Calculated properties

## Eu3GaO6 (Cmc21), at 600 K
r2SCAN results
phonon frequency at 50% of cumulative κ_lat (grain size 100 nm): 58 1/cm
phonon frequency at 90% of cumulative κ_lat (grain size 100 nm): 158 1/cm

## rock-salt GdP
r2SCAN results
frequency-pressure slope of the highest phonon mode: 5.5 cm-1/GPa
Gruneisen parameter of the highest phonon mode: 2.25
lowest Grüneisen parameter among modes from 50 cm-1 upward: 2.25
K: 85 GPa

## ScInS2 (R3m), holes in the valence band
HSE06 + SOC results
900 K Seebeck coefficient when doped to 1e+18 carriers per cubic centimeter: 417 μV/K
900 K Seebeck coefficient when doped to 1e+19 carriers per cubic centimeter: 326 μV/K
900 K Seebeck coefficient when doped to 1e+20 carriers per cubic centimeter: 148 μV/K

## C3H5NO2SZn (P212121)
r2SCAN+rVV10 and r2SCAN results
thin-film piezo coefficient e31f (max.): 0.14 C m⁻²
maximum thin-film energy harvesting figure of merit: 0.35 GPa

## BiMgIrO6 (P-31c), at 600 K
r2SCAN results
lattice thermal conductivity along the a axis: 3.0 W m⁻¹ K⁻¹
LTC along the b-axis: 3.0 W m⁻¹ K⁻¹
lattice thermal conductivity along the c axis: 1.4 W m⁻¹ K⁻¹

## NaGa(SeO3)2 (Pnma)
r2SCAN results
remark: has imaginary modes
ion-clamped dielectric constant: 3.34
RI: 1.83
double refraction: 0.102
electronic zero-frequency reflectivity R(0): 0.086
αel: 13.6 Å³ per formula unit
frequency of the highest polar LO mode: 883 1/cm

## NaBa3IrO6 (R-3c)
PBEsol+U results
centre of the most intense infrared absorption band: 515 1/cm
intensity of the strongest IR band: 1625 km/mol
sum of IR intensities: 8222 km/mol
frequency of the highest polar LO mode: 579 1/cm

## Au3SnP7 (P21/m), n-type carriers
r2SCAN + SOC results
remark: The undoped crystal's own electrons and holes change the coefficient by 10 μV/K or more up to 10¹⁸ per cm³ at 300 K, up to 10¹⁹ at 600 K and up to 10²⁰ at 900 K, and the second set's often at heavier doping and lower temperature too. Those values hang on the gap, and on giving electrons and holes the same relaxation time. r2SCAN usually makes a gap too narrow. HSE06 gives these bands a gap of 0.47 eV
600 K Seebeck coefficient when doped to 1e+18 carriers per cubic centimeter: -38 μV/K
600 K Seebeck coefficient when doped to 1e+19 carriers per cubic centimeter: -108 μV/K
600 K Seebeck coefficient when doped to 1e+20 carriers per cubic centimeter: -121 μV/K
600 K Seebeck coefficient when doped to 1e+21 carriers per cubic centimeter: -62 μV/K

## Na3BN2 (P21/c)
r2SCAN results
ion-clamped dielectric constant: 3.06
lattice contribution to the static dielectric constant: 4.18
RI: 1.75
double refraction: 0.118
electronic zero-frequency reflectivity R(0): 0.074
αel: 7.94 Å³ per formula unit

## Ni2TaGa (Fm-3m)
r2SCAN results
averaged Ni self-IFC: 77 N/m
averaged Ta self-IFC: 209 N/m
averaged Ga self-IFC: 136 N/m

## MoN2 (P-6m2)
r2SCAN + SOC results
remark: The undoped crystal's own electrons and holes change the coefficient by 10 μV/K or more up to 10¹⁸ per cm³ at 900 K, and the second set's often at heavier doping and lower temperature too. Those values hang on the gap, and on giving electrons and holes the same relaxation time. r2SCAN usually makes a gap too narrow. HSE06 gives these bands a gap of 1.17 eV
intrinsic σ/τ at 600 K: 0.00040 ×10¹⁸ per Ω m s
intrinsic σ/τ at 900 K: 0.021 ×10¹⁸ per Ω m s

## LaF3 (P63cm), electrons
r2SCAN + SOC results
remark: The electrons are so heavy that they may hop rather than move in bands, which the calculation assumes
600 K Seebeck coefficient when doped to 1e+18 carriers per cubic centimeter: -896 μV/K
600 K Seebeck coefficient when doped to 1e+19 carriers per cubic centimeter: -697 μV/K
600 K Seebeck coefficient when doped to 1e+20 carriers per cubic centimeter: -499 μV/K
600 K Seebeck coefficient when doped to 1e+21 carriers per cubic centimeter: -300 μV/K

## ordered SnSe1.5S0.5 (P-1)
r2SCAN + SOC results
remark: The undoped crystal's own electrons and holes change the coefficient by 10 μV/K or more up to 10¹⁸ per cm³ at 600 K and up to 10¹⁹ at 900 K, and the second set's often at heavier doping and lower temperature too. Those values, of which some even have their sign reversed, hang on the gap, and on giving electrons and holes the same relaxation time. r2SCAN usually makes a gap too narrow. HSE06 gives these bands a gap of 1.06 eV
intrinsic Seebeck coefficient at 600 K: -382 μV/K
intrinsic Seebeck coefficient at 900 K: -292 μV/K

## AgOF (P-1)
r2SCAN results
largest phonon frequency in the Brillouin zone: 1412 1/cm
average phonon frequency: 211 1/cm
Debye temperature θD from the average phonon frequency: 404 K
max. phononic bandgap width: 1061 1/cm
zero-point energy: 39.2 meV per atom
gravimetric heat capacity at constant volume (298 K): 0.472 J/(g K)

## HgSnS (P3m1), holes in the valence band
r2SCAN + SOC results
remark: The undoped crystal's own electrons and holes change the coefficient by 10 μV/K or more up to 10¹⁹ per cm³ at 600 K and up to 10¹⁹ at 900 K, and the second set's often at heavier doping and lower temperature too. Those values, of which some even have their sign reversed, hang on the gap, and on giving electrons and holes the same relaxation time. r2SCAN usually makes a gap too narrow. HSE06 gives these bands a gap of 0.62 eV
900 K Seebeck coefficient when doped to 1e+18 carriers per cubic centimeter: -55 μV/K
900 K Seebeck coefficient when doped to 1e+19 carriers per cubic centimeter: 108 μV/K
900 K Seebeck coefficient when doped to 1e+20 carriers per cubic centimeter: 239 μV/K
900 K Seebeck coefficient when doped to 1e+21 carriers per cubic centimeter: 88 μV/K

## AgCuS (Pnma)
HSE06 results
ion-clamped dielectric constant: 8.20
RI: 2.86
double refraction: 0.248
electronic zero-frequency reflectivity R(0): 0.233
αel: 9.00 Å³ per formula unit

## LaInPO (R-3m)
r2SCAN results
centre of the most intense infrared absorption band: 256 1/cm
intensity of the strongest IR band: 1649 km/mol
sum of IR intensities: 3894 km/mol
frequency of the highest polar LO mode: 521 1/cm

## Ba2Gd(CO3)2F3 (Pbcn), at 300 K
r2SCAN results
lattice contribution to the thermal conductivity: 1.6 W m⁻¹ K⁻¹
lattice thermal conductivity κl in the absence of isotopic disorder: 1.6 W m⁻¹ K⁻¹
lattice contribution to the thermal conductivity with 100 nm grains: 1.3 W m⁻¹ K⁻¹
lattice thermal diffusivity: 0.73 mm²/s
ρc_v: 2.13 MJ/(m³ K)
anharmonic phonon line width in % of frequency (heat-capacity-weighted average): 3.1

## SrCuSn2 (Cmcm)
r2SCAN results
r.m.s. band velocity at the Fermi level: 0.80 ×10⁶ m/s
logarithmic moment ωln of the Eliashberg function: 8.6 meV
α²F(ω)/ω-weighted RMS phonon energy: 11 meV
product λ⟨ω²⟩ of electron-phonon coupling strength and mean-square phonon energy: 54 meV²
λ-weighted median phonon energy: 8.5 meV
maximum phonon energy: 25 meV

## Y2WO6 (P212121)
r2SCAN results
remark: signs depend on the cell's orientation
electrooptic constant r52: 0.23 pm/V
electrooptic constant r41: 0.15 pm/V
electrooptic constant r63: 0.13 pm/V

## AgRh(SO4)2 (C2/m), n-type carriers
HSE06 + SOC results
(PF/τ)_max (300 K): 25 ×10¹⁰ W/(m K² s)
(PF/τ)_max (600 K): 41 ×10¹⁰ W/(m K² s)
(PF/τ)_max (900 K): 47 ×10¹⁰ W/(m K² s)

## SmCuPb (P63mc), holes
HSE06 results
600 K Seebeck coefficient when doped to 1e+18 carriers per cubic centimeter: -22 μV/K
600 K Seebeck coefficient when doped to 1e+19 carriers per cubic centimeter: -22 μV/K
600 K Seebeck coefficient when doped to 1e+20 carriers per cubic centimeter: -20 μV/K
600 K Seebeck coefficient when doped to 1e+21 carriers per cubic centimeter: 8 μV/K

## Cu3PSe3S (Cm), holes in the valence band
r2SCAN + SOC results
remark: The undoped crystal's own electrons and holes change the coefficient by 10 μV/K or more up to 10¹⁹ per cm³ at 600 K and up to 10²⁰ at 900 K, and the second set's often at heavier doping and lower temperature too. Those values, of which some even have their sign reversed, hang on the gap, and on giving electrons and holes the same relaxation time. r2SCAN usually makes a gap too narrow. HSE06 gives these bands a gap of 1.10 eV
600 K Seebeck coefficient when doped to 1e+18 carriers per cubic centimeter: 202 μV/K
600 K Seebeck coefficient when doped to 1e+19 carriers per cubic centimeter: 457 μV/K
600 K Seebeck coefficient when doped to 1e+20 carriers per cubic centimeter: 288 μV/K
600 K Seebeck coefficient when doped to 1e+21 carriers per cubic centimeter: 142 μV/K

## ScVSbO6 (C2/c)
r2SCAN+U results
gravimetric heat capacity at constant volume (298 K): 0.524 J/(g K)